InBi2Te2Se2Cl (space group #8) was studied in r²SCAN (remark: doubtful: it relaxed to a cell whose proportions differ from the given one's by over 8%), where its bulk modulus B equals 24 GPa. Within PBEsol, WHf2C3 (space group #164) is found to have a bulk modulus B of 295 GPa. Within PBEsol, Sc2S2Te (space group #71) is found to have a bulk modulus B of 54 GPa. Within HSE06, MnPtNi2 (space group #123) is found to have a bulk modulus B of 151 GPa. PdPtMg2 (space group #123) was studied in HSE06, where its bulk modulus B equals 116 GPa. Within MACE-MPA-0+D3(BJ) (machine-learned potential), Hg2Cd3Se2Te3 (space group #160) is found to have a bulk modulus B of 41 GPa. Within HISS, AlCuIrHf (space group #216) is found to have a bulk modulus B of 190 GPa. Within PBEsol, Zr2FeZn3 (space group R-3m) is found to have a bulk modulus B of 123 GPa. Within PET-MAD-S 1.6+D3(BJ) (machine-learned potential), GaInTe5 (space group #36) is found to have a bulk modulus B of 19 GPa. Within HISS, Zr3MgN (space group #47) is found to have a bulk modulus B of 110 GPa. Within HSE06, Ag2LaSrAs2 (space group #164) is found to have a bulk modulus B of 62 GPa. CrCs2F5 (space group #123) was studied in MACE-MPA-0+D3(BJ) (machine-learned potential), where its bulk modulus B equals 22 GPa.